Relaxed structures from a DFT study of these cases:
- SiH2I2 adsorbed on a full inhibitor layer of butanethiol (bound by BuSH → C4H9S* + ½ H2; 6.1 per nm²) on bare W(110)
- the reaction [C4H9S]* + SiH2I2 → I* + [C4H9S]SiH2I at a full inhibitor layer of butanethiol (bound by BuSH → C4H9S* + ½ H2; 6.1 per nm²) on bare W(110)
- the reaction SiH2I2 → SiH2I* + I* at a full inhibitor layer of butanethiol (bound by BuSH → C4H9S* + ½ H2; 6.1 per nm²) on bare W(110)
- SiH2I2 adsorbed on a full inhibitor layer of butanethiol (bound by BuSH → C4H9S* + ½ H2; 6.1 per nm²), less one molecule per cell, on bare W(110)
- the reaction [C4H9S]* + SiH2I2 → I* + [C4H9S]SiH2I* at a full inhibitor layer of butanethiol (bound by BuSH → C4H9S* + ½ H2; 6.1 per nm²), less one molecule per cell, on bare W(110)
- the reaction SiH2I2 → SiH2I* + I* at a full inhibitor layer of butanethiol (bound by BuSH → C4H9S* + ½ H2; 6.1 per nm²), less one molecule per cell, on bare W(110)

They can include metastable forms and reference structures, such as a clean host or a free molecule. Learned potentials proposed many of the starting structures, and made any amorphous part.

A slab (C32H72IS8W84), relaxed in r2SCAN+rVV10 with the first 42 atoms held:
197
Lattice="12.9382 0 0 -5.9863 11.47 0 0 0 32.5" pbc="T T F"
W 3.862 0.273 6
W 11.586 0.819 6
W 6.373 1.365 6
W 1.159 1.912 6
W 8.883 2.458 6
W 3.669 3.004 6
W -1.545 3.55 6
W 6.179 4.096 6
W 0.965 4.643 6
W 8.69 5.189 6
W 3.476 5.735 6
W -1.738 6.281 6
W 5.986 6.827 6
W 0.772 7.374 6
W 8.497 7.92 6
W 3.283 8.466 6
W -1.931 9.012 6
W 5.793 9.558 6
W 0.579 10.104 6
W -4.635 10.651 6
W 3.09 11.197 6
W 0 0 8.235
W 7.724 0.546 8.235
W 2.51 1.092 8.235
W 10.235 1.639 8.235
W 5.021 2.185 8.235
W -0.193 2.731 8.235
W 7.531 3.277 8.235
W 2.317 3.823 8.235
W 10.042 4.37 8.235
W 4.828 4.916 8.235
W -0.386 5.462 8.235
W 7.338 6.008 8.235
W 2.124 6.554 8.235
W -3.09 7.101 8.235
W 4.635 7.647 8.235
W -0.579 8.193 8.235
W 7.145 8.739 8.235
W 1.931 9.285 8.235
W -3.283 9.832 8.235
W 4.441 10.378 8.235
W -0.772 10.924 8.235
W 3.69 2.993 10.449
W 3.861 0.264 10.473
W 11.591 0.816 10.467
W 6.374 1.361 10.46
W 1.161 1.916 10.459
W 8.884 2.455 10.468
W -1.542 3.565 10.481
W 6.166 4.098 10.466
W 0.976 4.64 10.472
W 8.691 5.204 10.484
W 3.477 5.733 10.477
W -1.733 6.29 10.452
W 5.988 6.829 10.473
W 0.764 7.362 10.492
W 8.497 7.929 10.478
W 3.287 8.45 10.453
W -1.929 8.995 10.485
W 5.782 9.571 10.454
W 0.577 10.099 10.471
W -4.625 10.65 10.471
W 3.089 11.191 10.469
W 7.717 0.56 12.628
W -0.233 2.684 12.622
W 2.314 3.811 12.602
W 10.033 4.367 12.626
W 7.122 8.749 12.615
W 1.924 9.29 12.647
W 4.425 10.369 12.646
W -0.778 10.926 12.649
W 12.915 0.021 12.678
W 2.493 1.098 12.663
W 10.212 1.638 12.678
W 4.999 2.198 12.672
W 7.525 3.246 12.653
W 4.834 4.916 12.706
W 7.298 5.944 12.652
W 2.14 6.584 12.659
W -3.089 7.096 12.734
W 4.634 7.662 12.651
W -0.593 8.21 12.659
W -3.282 9.886 12.703
W -0.427 5.479 12.761
S 0.739 4.038 14.368
S 8.058 7.447 14.406
S 9.122 2.986 14.492
S 0.999 10.581 14.488
S -1.393 6.805 14.589
S 5.449 11.457 14.622
S 4.494 3.449 14.724
S -3.826 11.187 14.692
I 3.446 7.046 15.19
H 6.683 3.113 15.648
H 0.577 7.664 15.68
H 8.558 0.461 15.777
H 6.173 4.801 15.813
H -0.747 8.833 15.789
H 3.997 0.8 15.883
H 10.466 4.489 15.87
H 8.725 4.841 15.925
C -0.481 7.784 15.923
H 4.891 9.485 15.92
H 6.633 9.848 15.948
C 5.863 3.763 15.956
C 9.473 4.048 15.992
C 5.633 10.276 16.049
C 1.918 11.098 16.047
H -2.001 10.507 16.106
C -2.624 11.406 16.095
H 2.125 3.721 16.214
C 1.127 4.167 16.162
C 8.549 7.628 16.187
H -3.492 7.015 16.286
H -4.106 8.683 16.271
H 2.535 10.218 16.254
H 1.221 5.237 16.365
H 0.001 2.445 16.785
H 6.493 0.916 17.031
H 6.553 7.765 17.005
C 0.164 3.482 17.102
H -0.813 3.974 17.078
H 7.258 6.165 17.076
H 8.402 2.647 17.204
C 7.49 7.23 17.191
C 0.995 11.42 17.201
H 10.529 0.159 17.314
H 10.147 2.507 17.334
C 9.328 3.232 17.26
H -0.852 6.176 17.311
C -0.812 7.272 17.313
H 0.19 10.678 17.251
C 2.564 0.082 17.379
H 2.041 1.046 17.371
H 4.926 2.508 17.43
C 5.43 3.483 17.385
H -4.211 10.787 17.406
C 5.451 11.017 17.361
H 12.273 0.242 17.508
H 3.6 4.616 17.458
H -1.808 7.615 17.614
H 5.014 5.519 17.936
H 6.336 3.38 18.002
C 4.534 4.538 18.022
H 1.196 7.32 18.083
C 0.214 7.73 18.348
H 0.32 8.819 18.3
H 8.487 4.852 18.37
H 4.502 9.387 18.385
H 8.531 0.717 18.482
H 1.683 2.97 18.526
C 0.741 3.527 18.516
C 9.283 4.114 18.503
C 5.355 10.059 18.544
C 1.752 11.434 18.529
H 4.204 0.715 18.622
H 10.214 4.689 18.579
C 7.984 7.493 18.614
H 6.243 9.423 18.553
H -2.06 10.458 18.624
C -2.573 11.429 18.637
H 8.964 7.021 18.747
H 8.154 8.569 18.743
H 2.26 10.47 18.652
H 1.009 4.562 18.762
H -0.539 1.969 19.305
C 4.244 4.228 19.484
H 6.317 1.179 19.632
C -0.205 2.975 19.57
H 3.769 3.248 19.592
H 6.918 5.893 19.612
H 6.027 7.409 19.554
C 6.848 0.229 19.734
H -1.093 3.602 19.664
C 7.023 6.978 19.678
H 8.053 2.847 19.755
C 9.032 3.332 19.784
H -0.289 6.233 19.839
C -0.17 7.318 19.763
H 0.108 10.915 19.846
C 2.591 0.091 19.911
H 9.781 2.549 19.927
H 3.582 4.97 19.934
C 5.228 10.76 19.889
H 4.373 11.442 19.902
H 2.086 1.06 19.951
H -4.168 10.789 19.959
H 5.168 4.205 20.07
H -1.118 7.775 20.057
H 6.123 11.346 20.111
H 0.587 7.622 20.489
H 0.271 2.925 20.552
H 7.43 0.269 20.657
H 9.056 3.981 20.662
H 7.373 7.22 20.683
H 5.094 10.042 20.702
H 3.212 0.001 20.805

A molecule (C4H11ISSi), relaxed in r2SCAN+rVV10:
18
C4H11ISSi
C 1.047 -1.995 1.763
C 0.451 -0.798 1.037
C -0.175 -1.184 -0.296
C -0.781 -0.012 -1.054
S 0.54 1.106 -1.692
H 0.289 -2.756 1.961
H 1.834 -2.462 1.166
H 1.485 -1.705 2.719
H 1.222 -0.041 0.869
H -0.312 -0.322 1.663
H 0.567 -1.685 -0.928
H -0.976 -1.913 -0.125
H -1.438 0.562 -0.397
H -1.357 -0.348 -1.915
Si -0.389 2.981 -1.475
H -1.714 3.028 -2.133
H 0.535 3.983 -2.041
I -0.827 3.559 0.88

A slab (C32H74I2S8SiW84), relaxed in r2SCAN+rVV10 with the first 42 atoms held:
201
Lattice="12.9382 0 0 -5.9863 11.47 0 0 0 30" pbc="T T F"
W 3.862 0.273 6
W 11.586 0.819 6
W 6.373 1.365 6
W 1.159 1.912 6
W 8.883 2.458 6
W 3.669 3.004 6
W -1.545 3.55 6
W 6.179 4.096 6
W 0.965 4.643 6
W 8.69 5.189 6
W 3.476 5.735 6
W -1.738 6.281 6
W 5.986 6.827 6
W 0.772 7.374 6
W 8.497 7.92 6
W 3.283 8.466 6
W -1.931 9.012 6
W 5.793 9.558 6
W 0.579 10.104 6
W -4.635 10.651 6
W 3.09 11.197 6
W 0 0 8.235
W 7.724 0.546 8.235
W 2.51 1.092 8.235
W 10.235 1.639 8.235
W 5.021 2.185 8.235
W -0.193 2.731 8.235
W 7.531 3.277 8.235
W 2.317 3.823 8.235
W 10.042 4.37 8.235
W 4.828 4.916 8.235
W -0.386 5.462 8.235
W 7.338 6.008 8.235
W 2.124 6.554 8.235
W -3.09 7.101 8.235
W 4.635 7.647 8.235
W -0.579 8.193 8.235
W 7.145 8.739 8.235
W 1.931 9.285 8.235
W -3.283 9.832 8.235
W 4.441 10.378 8.235
W -0.772 10.924 8.235
W 3.858 0.274 10.455
W 11.583 0.815 10.483
W 6.376 1.357 10.458
W 1.168 1.913 10.489
W 8.882 2.465 10.464
W 3.683 3.003 10.458
W -1.548 3.559 10.489
W 6.171 4.102 10.46
W 0.958 4.629 10.481
W 8.693 5.186 10.455
W 3.465 5.727 10.496
W -1.745 6.293 10.459
W 5.983 6.826 10.466
W 0.771 7.36 10.496
W 8.488 7.919 10.459
W 3.278 8.458 10.454
W -1.923 9.007 10.46
W 5.8 9.566 10.485
W 0.58 10.1 10.466
W -4.628 10.653 10.464
W 3.094 11.206 10.484
W 7.711 0.555 12.613
W 2.516 1.084 12.621
W 5.017 2.171 12.644
W -0.225 2.678 12.606
W 7.515 3.27 12.642
W 10.032 4.371 12.62
W 4.826 4.928 12.647
W 2.163 6.618 12.616
W -3.099 7.092 12.647
W -0.568 8.198 12.647
W 7.158 8.732 12.615
W -3.282 9.813 12.642
W 4.411 10.329 12.619
W 7.337 5.997 12.65
W 4.632 7.625 12.691
W 1.913 9.274 12.691
W -0.783 10.918 12.65
W 10.209 1.631 12.77
W 2.337 3.805 12.771
W -0.412 5.473 12.773
W 6.956 11.444 12.772
S 0.578 4.003 14.415
S 11.171 0.136 14.494
S 9.059 3.147 14.543
S 4.126 3.464 14.524
S -1.532 6.905 14.529
S 6.381 7.275 14.491
S 0.793 10.659 14.491
S -4.11 11.123 14.543
H 6.643 1.271 15.687
H 8.859 5.229 15.749
H 8.283 8.083 15.72
H 3.805 0.438 15.761
H 5.88 4.533 15.793
H -1.377 8.946 15.811
C 7.173 0.344 15.924
H 8.246 0.545 15.89
C 7.213 8.134 15.944
H 4.604 8.984 15.86
H 6.907 9.182 15.917
H 3.126 9.884 15.863
C 2.737 0.481 15.991
H 2.428 1.53 15.988
C 9.394 4.304 15.983
C 4.815 4.391 16.005
H 10.466 4.519 15.977
H 4.325 5.369 16.007
C -1.012 7.935 16.014
H 0.081 7.947 16.005
C 0.602 4.032 16.265
C 4.866 11.074 16.265
C 4.082 9.788 16.388
H 0.316 1.916 16.507
H -1.167 2.838 16.515
H 1.66 4.048 16.538
H 0.15 4.987 16.544
H 10.336 0.455 16.72
H 5.86 11.002 16.714
C -0.13 2.85 16.867
H 5.038 2.611 17.18
H 7.855 3.478 17.225
H 7.195 6.414 17.224
H -2.684 7.305 17.199
C 6.841 7.452 17.243
H -3.277 10.198 17.226
H -0.334 11.05 17.229
C 0.753 11.198 17.237
C 4.571 3.6 17.273
C 8.937 3.652 17.272
C -1.591 7.349 17.286
H 5.75 7.394 17.327
H 1.191 10.2 17.339
C -3.62 11.239 17.276
H 9.394 2.657 17.357
H 3.497 3.41 17.39
H -1.261 6.309 17.4
H -4.713 11.188 17.361
H 3.573 7.27 17.462
H 2.076 8.188 17.467
C 3.844 9.393 17.842
C 3.052 8.097 17.952
H 4.024 0.516 18.431
C 7.14 0.579 18.438
H 8.221 0.756 18.406
H 6.679 1.569 18.353
C -0.09 2.901 18.392
H 6.164 4.486 18.419
H 8.847 5.47 18.424
H 8.495 8.194 18.403
H -1.544 9.169 18.437
H 7.085 9.22 18.444
H 4.803 9.286 18.359
H 3.311 10.197 18.363
C 2.934 0.451 18.517
H 2.579 1.486 18.546
C 5.089 4.304 18.523
C 9.287 4.47 18.51
H 10.371 4.628 18.536
C -1.207 8.132 18.539
C 7.402 8.17 18.466
H 4.627 5.296 18.595
H -0.114 8.182 18.62
H -0.364 0.778 18.733
H 11.076 1.704 18.743
H 0.954 2.924 18.727
H -0.533 3.843 18.738
C -0.811 1.727 19.039
H 2.888 7.829 18.999
H 1.003 6.02 19.505
H 5.301 2.533 19.765
C 4.815 3.511 19.795
H 7.753 3.672 19.826
C 8.837 3.812 19.808
H 7.283 6.485 19.833
H -2.879 7.461 19.756
C -1.789 7.517 19.806
C 6.963 7.529 19.776
H -3.068 10.184 19.824
C -3.432 11.215 19.812
H -0.297 11.23 19.835
C 0.781 11.401 19.764
H 9.294 2.826 19.927
H 3.743 3.332 19.924
H 5.873 7.541 19.868
H 1.27 10.429 19.868
H -4.518 11.18 19.935
H -1.422 6.496 19.952
H -0.77 1.783 20.128
H 3.208 5.703 20.51
H 7.066 0.549 20.614
H 7.378 8.053 20.64
H 2.971 0.257 20.682
H 5.173 4.035 20.683
H 9.112 4.413 20.677
H -1.523 8.095 20.693
Si 1.772 5.914 20.763
I 0.924 4.006 22.023
I 1.55 7.988 22.025

A slab (C32H74I2S8SiW84), relaxed in r2SCAN+rVV10 with the first 42 atoms held:
201
Lattice="12.9382 0 0 -5.9863 11.47 0 0 0 30" pbc="T T F"
W 3.862 0.273 6
W 11.586 0.819 6
W 6.373 1.365 6
W 1.159 1.912 6
W 8.883 2.458 6
W 3.669 3.004 6
W -1.545 3.55 6
W 6.179 4.096 6
W 0.965 4.643 6
W 8.69 5.189 6
W 3.476 5.735 6
W -1.738 6.281 6
W 5.986 6.827 6
W 0.772 7.374 6
W 8.497 7.92 6
W 3.283 8.466 6
W -1.931 9.012 6
W 5.793 9.558 6
W 0.579 10.104 6
W -4.635 10.651 6
W 3.09 11.197 6
W 0 0 8.235
W 7.724 0.546 8.235
W 2.51 1.092 8.235
W 10.235 1.639 8.235
W 5.021 2.185 8.235
W -0.193 2.731 8.235
W 7.531 3.277 8.235
W 2.317 3.823 8.235
W 10.042 4.37 8.235
W 4.828 4.916 8.235
W -0.386 5.462 8.235
W 7.338 6.008 8.235
W 2.124 6.554 8.235
W -3.09 7.101 8.235
W 4.635 7.647 8.235
W -0.579 8.193 8.235
W 7.145 8.739 8.235
W 1.931 9.285 8.235
W -3.283 9.832 8.235
W 4.441 10.378 8.235
W -0.772 10.924 8.235
W 3.858 0.276 10.456
W 11.583 0.814 10.483
W 6.375 1.358 10.461
W 1.169 1.913 10.488
W 8.881 2.466 10.462
W 3.682 3.004 10.461
W -1.549 3.56 10.488
W 6.171 4.102 10.461
W 0.957 4.628 10.482
W 8.694 5.186 10.456
W 3.465 5.726 10.496
W -1.744 6.292 10.461
W 5.982 6.825 10.465
W 0.77 7.36 10.496
W 8.488 7.918 10.46
W 3.277 8.457 10.45
W -1.922 9.007 10.46
W 5.801 9.565 10.484
W 0.579 10.1 10.465
W -4.627 10.653 10.462
W 3.092 11.207 10.484
W 7.711 0.553 12.616
W 2.515 1.084 12.622
W 5.017 2.171 12.649
W -0.225 2.678 12.598
W 7.513 3.27 12.643
W 10.032 4.369 12.622
W 4.825 4.93 12.649
W 7.338 5.995 12.649
W 2.162 6.618 12.612
W -3.1 7.091 12.649
W -0.566 8.198 12.648
W 7.158 8.73 12.616
W -3.281 9.812 12.642
W 4.408 10.322 12.61
W -0.784 10.918 12.649
W 4.632 7.625 12.688
W 1.913 9.273 12.688
W 10.206 1.633 12.764
W 2.334 3.805 12.778
W -0.41 5.468 12.778
W 6.96 11.443 12.765
S 0.564 3.978 14.423
S 11.171 0.135 14.47
S 9.052 3.137 14.548
S 4.121 3.473 14.53
S -1.531 6.9 14.529
S 6.372 7.265 14.489
S 0.789 10.653 14.49
S -4.112 11.116 14.545
H 3.81 0.447 15.744
H 6.62 1.255 15.7
H 8.863 5.228 15.74
H 8.278 8.09 15.7
H 5.845 4.583 15.809
H -1.343 8.948 15.799
C 7.163 0.332 15.927
H 8.234 0.548 15.891
C 7.209 8.143 15.927
H 4.613 8.998 15.881
H 6.903 9.191 15.891
H 3.13 9.892 15.89
C 2.743 0.484 15.983
H 2.427 1.531 15.984
C 9.395 4.302 15.98
C 4.784 4.413 16.017
H 10.468 4.512 15.974
H 4.266 5.377 16.016
C -1.003 7.929 16.011
H 0.091 7.915 16.012
C 4.872 11.101 16.235
C 0.532 3.924 16.274
H 0.278 1.795 16.445
H -1.222 2.691 16.417
C 4.097 9.814 16.395
H 1.581 3.944 16.582
H 0.059 4.86 16.582
H 10.337 0.485 16.676
H 5.868 11.042 16.685
C -0.201 2.709 16.813
H 5.049 2.644 17.2
H 7.856 3.475 17.226
H 7.196 6.436 17.224
H -2.697 7.349 17.19
C 6.844 7.475 17.236
H -3.253 10.197 17.211
H -0.329 11.006 17.228
C 0.755 11.17 17.237
C 4.559 3.622 17.29
C 8.936 3.663 17.276
C -1.604 7.367 17.283
H 5.754 7.419 17.329
H 1.208 10.177 17.329
C -3.597 11.238 17.271
H 9.406 2.677 17.38
H 3.49 3.41 17.414
H -1.297 6.321 17.407
H -4.688 11.185 17.37
H 3.627 7.337 17.583
H 2.124 8.246 17.633
C 3.903 9.474 17.869
C 3.126 8.181 18.067
C -0.219 2.731 18.341
H 4.062 0.513 18.406
C 7.128 0.544 18.447
H 8.206 0.745 18.416
H 6.646 1.525 18.375
H 6.135 4.565 18.416
H 8.791 5.49 18.409
C 7.417 8.205 18.445
H 8.509 8.226 18.371
H -1.483 9.202 18.405
H 7.102 9.255 18.414
H 4.879 9.395 18.359
H 3.382 10.296 18.372
C 2.974 0.439 18.51
C 5.068 4.345 18.534
C 9.264 4.506 18.504
H 10.341 4.701 18.526
C -1.198 8.152 18.527
H 2.612 1.471 18.564
H 10.963 1.488 18.643
H 4.571 5.319 18.612
H -0.106 8.146 18.616
H 12.486 0.602 18.695
H 0.812 2.776 18.712
H -0.693 3.663 18.671
C 12.004 1.543 18.97
H 3.023 7.954 19.13
H 5.361 2.589 19.783
C 4.836 3.548 19.811
H 7.763 3.637 19.814
C 8.836 3.845 19.808
H 7.312 6.539 19.836
H -2.909 7.645 19.773
C -1.818 7.588 19.8
C 6.989 7.581 19.767
H -3.032 10.135 19.762
C -3.365 11.175 19.797
H -0.294 11.16 19.836
C 0.781 11.345 19.767
H -1.552 6.534 19.922
H 5.9 7.591 19.866
H 1.285 10.379 19.863
H 9.354 2.893 19.952
H 3.774 3.334 19.952
H -4.445 11.17 19.963
H 12.009 1.609 20.06
I 1.57 5.737 20.246
H 7.056 0.491 20.622
H 7.408 8.119 20.62
H 3.088 0.177 20.664
H 5.182 4.094 20.692
H 9.057 4.48 20.669
H -1.473 8.126 20.686
H -1.107 4.115 21.051
Si 0.148 4.456 21.753
I 1.233 2.384 22.439
H -0.111 5.272 22.956

A slab (C32H74I2S8SiW84), relaxed in r2SCAN+rVV10 with the first 42 atoms held:
201
Lattice="12.9382 0 0 -5.9863 11.47 0 0 0 30" pbc="T T F"
W 3.862 0.273 6
W 11.586 0.819 6
W 6.373 1.365 6
W 1.159 1.912 6
W 8.883 2.458 6
W 3.669 3.004 6
W -1.545 3.55 6
W 6.179 4.096 6
W 0.965 4.643 6
W 8.69 5.189 6
W 3.476 5.735 6
W -1.738 6.281 6
W 5.986 6.827 6
W 0.772 7.374 6
W 8.497 7.92 6
W 3.283 8.466 6
W -1.931 9.012 6
W 5.793 9.558 6
W 0.579 10.104 6
W -4.635 10.651 6
W 3.09 11.197 6
W 0 0 8.235
W 7.724 0.546 8.235
W 2.51 1.092 8.235
W 10.235 1.639 8.235
W 5.021 2.185 8.235
W -0.193 2.731 8.235
W 7.531 3.277 8.235
W 2.317 3.823 8.235
W 10.042 4.37 8.235
W 4.828 4.916 8.235
W -0.386 5.462 8.235
W 7.338 6.008 8.235
W 2.124 6.554 8.235
W -3.09 7.101 8.235
W 4.635 7.647 8.235
W -0.579 8.193 8.235
W 7.145 8.739 8.235
W 1.931 9.285 8.235
W -3.283 9.832 8.235
W 4.441 10.378 8.235
W -0.772 10.924 8.235
W 6.364 1.374 10.442
W 3.669 3.007 10.44
W 8.687 5.181 10.443
W -1.762 6.298 10.432
W 8.48 7.917 10.44
W 5.827 9.555 10.444
W 3.115 11.21 10.446
W 3.87 0.284 10.472
W 11.599 0.831 10.526
W 1.153 1.917 10.53
W 8.869 2.448 10.472
W -1.545 3.531 10.51
W 6.162 4.089 10.464
W 0.955 4.653 10.492
W 3.454 5.717 10.497
W 5.969 6.815 10.46
W 0.768 7.375 10.511
W 3.265 8.445 10.461
W -1.939 8.993 10.459
W 0.584 10.097 10.474
W -4.628 10.641 10.46
W 2.529 1.082 12.623
W 7.546 3.318 12.625
W 10.029 4.396 12.633
W 4.859 4.892 12.644
W -0.498 5.474 12.602
W 7.334 6.014 12.639
W -3.111 7.094 12.632
W 7.146 8.695 12.614
W 1.975 9.345 12.641
W -3.321 9.796 12.639
W 4.47 10.278 12.582
W -0.833 10.816 12.604
W 7.67 0.547 12.664
W 2.111 6.553 12.738
W 4.613 7.567 12.651
W 10.173 1.622 12.834
W 5.051 2.159 12.751
W -0.138 2.83 12.778
W 2.437 3.729 12.756
W -0.587 8.192 12.774
W 6.971 11.415 12.805
H 6.084 10.049 13.729
S 6.02 0.663 14.381
S 0.89 4.649 14.371
Si 3.156 11.118 14.414
S 11.936 1.408 14.456
S 6.252 7.266 14.462
S -4.135 11.14 14.541
S 9.02 3.263 14.557
S 4.137 3.572 14.598
S -1.834 7.043 14.651
I 1.386 8.216 15.002
H 3.099 1.413 15.715
H 7.63 8.865 15.686
H 8.995 5.327 15.786
H 5.874 4.637 15.888
C 6.729 8.303 15.945
H -1.865 9.143 15.874
H 3.082 11.174 15.9
C 2.272 0.763 16.004
C 9.366 4.332 16.045
H 4.374 5.585 15.951
H 5.883 8.987 16.046
H 1.38 1.387 16.096
H 10.457 4.385 16.106
C 4.796 4.581 16.058
C -2.195 8.133 16.126
C 6.05 1.018 16.18
C 1.114 5.141 16.17
H 2.168 5.413 16.24
H 0.521 6.051 16.218
H -3.284 8.132 16.222
C 11.594 1.54 16.266
H 6.743 1.86 16.265
H 10.572 1.921 16.272
H 5.04 1.383 16.366
H -0.673 2.323 16.604
H 5.103 10.965 16.811
H -0.286 10.529 17.019
H 1.408 10.972 16.971
H 7.738 6.765 17.078
C 0.407 11.37 17.143
C 11.707 0.325 17.164
H 1.167 3.239 17.209
H -0.406 4.056 17.207
C 6.89 7.454 17.186
H -2.422 11.043 17.242
H 6.753 11.438 17.213
C 8.749 3.77 17.311
H 7.664 3.932 17.298
C 0.675 4.215 17.273
H 5.986 6.855 17.321
H -0.445 7.741 17.33
H -4.102 10.562 17.301
C -3.443 11.436 17.265
H 8.897 2.684 17.356
H 4.845 2.919 17.418
H 3.341 3.811 17.434
C 4.428 3.926 17.374
H -1.666 6.475 17.384
C -1.526 7.564 17.367
I 3.21 8.26 18.062
H 7.972 8.946 18.302
C 7.062 8.347 18.409
H 6.222 9.042 18.423
C 2.329 0.806 18.524
C 11.223 0.784 18.549
H 10.145 0.974 18.483
H 1.289 1.154 18.533
H 2.95 1.707 18.477
H 10.44 4.234 18.542
H 6.003 4.859 18.505
H 9.222 5.491 18.518
C 6.294 0.465 18.563
H 6.966 1.329 18.644
C 9.357 4.404 18.559
C 4.922 4.702 18.593
C 0.986 4.876 18.62
H 4.465 5.696 18.604
H 0.52 5.863 18.644
H 5.282 0.86 18.717
H 2.059 5.073 18.693
H -3.156 7.975 18.705
C -2.076 8.148 18.664
H -1.944 9.234 18.656
H 11.689 1.75 18.78
H 4.96 10.347 19.54
H 1.658 10.538 19.528
H -0.025 10.06 19.598
C 0.643 10.922 19.646
H 7.88 6.828 19.743
C 7.085 7.58 19.723
C 5.507 11.28 19.685
C 2.619 0.045 19.811
H 0.992 3.067 19.829
H -0.566 3.893 19.784
C 8.769 3.851 19.849
C 0.516 4.05 19.809
H 6.572 11.05 19.763
H 8.934 2.772 19.92
H 5.107 2.99 19.923
C 4.619 3.969 19.893
H 7.692 4.027 19.899
H 6.132 7.071 19.878
C -1.413 7.555 19.899
H -0.332 7.721 19.885
H -3.965 10.602 19.871
H -2.316 11.225 19.873
H 3.545 3.807 20.013
H -1.583 6.476 19.951
H 11.176 0.241 20.637
H 7.243 8.252 20.569
H 0.548 11.366 20.639
H 2.391 0.654 20.687
H 9.222 4.317 20.725
H 0.753 4.555 20.747
H 4.963 4.541 20.756
H -1.81 7.999 20.814
